| crystal | space group | system | method | average N–C bond length over 3 bonds to the defect N [Å] |
|---|---|---|---|---|
| C | No. 227 | Mg–N defect pair (Mg_C–N_C), charge +1, C3v symmetry | RPBE at r2SCAN's lattice | 1.488 |